DFT results

trigonal Sc2CuAl3 in P3m1 | HSE06 hybrid DFT | DOS within ~0.2 eV of E_F: 0.371 states/eV per atom | shear modulus (VRH average): 60.78 GPa | aggregate Young's modulus Y (VRH): 146.9 GPa | elastic constant C11: 180.1 GPa | elastic constant C12: 59.89 GPa | elastic constant C13: 49.58 GPa
cubic Y3ZrO in Pm-3m | r2SCAN+SOC | DOS within ~0.2 eV of E_F: 1.219 states/eV per atom
tetragonal Np2Rh2Sn in P4/mbm, ε_[001] = +1%, uniaxial | DFT (PBEsol) | DOS within ~0.2 eV of E_F: 2.717 states/eV per atom | spin polarisation near the Fermi level: 78.61 % | maximum site-projected spin moment: 3.329 Bohr magnetons | E(ε) − E(0): 0.494 meV atom⁻¹ | axial stress under uniaxial loading (tensile positive): 0.626 GPa
hexagonal Ta6AlGaP in P-6 | DFT (PBEsol) | DOS within ~0.2 eV of E_F: 0.547 states/eV per atom